DFT results

When N-site O (site 2 of 6) in ScGaAl4N6 (space group #156) (1 in 24) is calculated with LDA (remark: doubtful: the moment doesn't fit the electron count, so bands are partly filled on this k-mesh), the total spin magnetic moment of the cell is 0.875 μ_B and the max. atomic spin moment ms is 0.117 μ_B.
When the (101) surface of CuInSn (space group P42/mmc) (14.6 Å film) is calculated with r2SCAN, the E_vac − EF is 4.3 eV.